crystal, symmetry, system, theory, remark, result
alpha-Al2O3, R-3c, "Pb on Al's site, in its lowest form at each charge", DFT-HSE06, the supercell may bias an open shell's anisotropy; not checked against measurements, "(+1/0) charge transition level above the VBM at -1.5% hydrostatic volume change 4.242 eV; (+1/0) charge transition level above the VBM at +1.5% hydrostatic volume change 4.105 eV; (+1/0) charge transition level above the VBM at -2% biaxial strain in the (001) plane 4.372 eV; (+1/0) charge transition level above the VBM at +2% biaxial strain in the (001) plane 3.774 eV; CTL (+1/0) referenced to the valence band edge at -1% strain, uniaxial loading along [100] 4.206 eV; CTL (+1/0) referenced to the valence band edge at +1% strain, uniaxial loading along [100] 4.101 eV"
substitutional P on the Si site with added H near the HfO2/Si(001) interface, -, "8.5 Å into the Si from interface 1, the upper (001) face of Si against HfO2", DFT-r2SCAN, one site in one model; shallow levels aren't counted; the passivant doesn't stay bonded at the defect, stable charge state q for EF = EV (Si) 2 e; stable charge state with the Fermi level at the conduction band minimum of Si 0.00 e
amorphous InGaZnO4 generated with a cooling rate of 3 K/ps, -, "O atom (neighbours Zn at 1.85 Å (which has 4 O), Zn at 1.92 Å (5 O), Zn at 2.07 Å (4 O), In at 2.13 Å (5 O)), defect-free, quenched sample 6, 1 eV broadening, energy scale calibrated to ZnO's measured peak", r2SCAN with a full core hole, not checked against measurements; a learned potential made the glass, "σ_peak (O K-edge absorption, 1st of 3 peaks) 0.82 Mb; oxygen K-edge photoabsorption cross section at peak 2 of 3 0.87 Mb; σ_peak (O K-edge XAS, peak 3 of 3) 0.82 Mb"
wurtzite AlN, #186, "Ge-Ge pair (Ge_{Al}–Ge_{Al}), in its lowest form at each charge", DFT-r2SCAN, the pair may not be bound; not checked against measurements, "ΔV_rel (q = +2, EF = EV) 2.2 Å3; relaxation volume in charge state +2 with the Fermi level at the conduction band minimum 15.6 Å3; ∂E^f/∂ε_biax, (001) plane, tensile ε > 0, q = +2, EF = VBM 179 meV/%; rate of change of formation energy with axial tensile strain, stress applied along [100] only, charge +2, electron chemical potential at the valence band maximum 64 meV/%"
BN, F-43m, "B on N's site, charge 0, spin 1, about Cs symmetry, nucleus: B with 3 N at 1.53 to 1.55 Å and 1 B at 1.73 Å, 1.73 Å from the atom with the most spin, mean of 2 alike", DD-PBE0 on HSE06 geometries, the ground state is unsure, ¹¹B Fermi contact term A_iso 47.5 MHz; dipolar hyperfine coupling T of ¹¹B (A∥ = a_iso + 2T) 13.6 MHz; CQ(¹¹B) 0.40 MHz; net spin within the atom's Voronoi cell 0.263 electrons
the reaction Ir(cyclo[C(CHCH3)CHCHCHCH])(chd)* → Ir(chd)* + cyclo[C(CHCH3)CHCHCHCH]* on Ir(211), -, "chd: 1,3-cyclohexadiene", harmonic transition-state theory on RPBE//rev-vdW-DF2, "an adsorbate's ring lies on the surface, and has nearly left its metal; an earlier saddle may be higher; no saddle, and the path may rise further", "log10(k1/s⁻¹), forward step, T = 200 °C 10.4; log10(k1/s⁻¹), forward step, T = 300 °C 10.8; log10(k1/s⁻¹), forward step, T = 400 °C 11.1"
vapor-phase conversion of ReF6 to Re(N(CH3)2)F5 by ligand exchange with SiH3N(CH3)2 (byproduct SiH3F), -, -, ωB97X-D3(BJ), -, "new Re–N bond length in the first product 1.89 Å; MBO(Re–N) for the new bond in the first product 1.39; q_Re (Hirshfeld, product 1) 0.80 e; length of the newly formed Si–F bond in the second product 1.61 Å; Mayer bond order between the newly bonded Si and F atoms in the second product 1.06; Hirshfeld atomic charge of Si in the second reaction product 0.43 e"
the reaction Al(CH3)ClF* → Al(CH3)Cl* + F* on Al-terminated D023-ZrAl3(110), -, -, RPBE//rev-vdW-DF2, -, Ea from the adsorbed reactant 0.42 eV; apparent activation energy relative to the gas-phase reactant -0.84 eV
surface reaction SiH3N(CH3)2* → N(CH3)2* + SiH3* over Si-terminated tetragonal MoSi2(112) pre-covered by 8.1 Cl atoms per square nanometre, -, 1.24 nm² cell, harmonic transition-state theory on RPBE//rev-vdW-DF2, "the surface itself rearranges; the layer has a lower arrangement that the search missed; the layer rearranges into a higher form than its reference, and a lower one may exist; may include a further rebuilding of the surface; may be too fast, as any rise to the separated fragments isn't counted; the reactant is unbound in this method, so this means little", "log10(k1/s⁻¹), forward step, T = 200 °C -36.3; log10(k1/s⁻¹), forward step, T = 300 °C -28.1; log10(k1/s⁻¹), forward step, T = 400 °C -22.4"
amorphous Ga-Zn oxide (Ga:Zn = 1:1), -, "Zn atom (bonded to 3 O; to 4 O without the defect; 1.81 Å from the defect) at an O vacancy (charge 0; the missing O was bonded to 1 Ga and 2 Zn; nearest metals Ga at 1.4 Å, Zn at 1.5 Å, Zn at 1.8 Å, Ga at 3.3 Å and Ga at 3.4 Å)", DFT-r2SCAN, not checked against measurements; a learned potential made the glass; with the core hole its sign may differ, initial-state chemical shift of the Zn 1s binding energy from its mean in the defect-free film 0.61 eV; defect-induced initial-state shift in the Zn 1s binding energy of the same atom 0.84 eV
gas-phase dissociative ionization e⁻ + Cu(MeCp)2 → Cu(MeCp) + MeCp⁺ + 2 e⁻, -, -, ωB97M-V//ωB97X-D3(BJ), not checked against measurements; a ground state's spin is unsure, "Eth (thermochemical, 0 K) 9.97 eV"
bare β-Si3N4(0001), -, "C atom (bonded to 3 H and C; 2.6 Å above the adsorbate-free surface's top heavy atom) of intact adsorbed AlEt3, coverage 0.67 per nm²", r2SCAN+rVV10, "the surface is metastable, as it has a lower form; at best metastable, as a reacted form is lower", interatomic distance between bonded C and H atoms 1.09 Å; bond distance R(C–C) 1.53 Å